Calculated properties

formula & system & functional & remark & apparent activation energy along the proposed path, relative to the reactant in the gas phase [eV] \\
\hline
the reaction RhCl(CO)2* → Rh(CO)2* + Cl* on Rh(111) precovered with 6.0 Cl per nm² & 1.01 nm² cell & rev-vdW-DF2 & this method missed its lab check on clean surfaces' barriers; any barrier to entering the layer is left out; no saddle, and the path may rise further & -0.16 \\